Computed values

CuPS (space group Pmn21, #31) | PBEsol+DMFT | computed Eg 0.00 eV
Ba2SH2 (space group I4/mmm, #139) | DFT-LDA | computed Eg 2.15 eV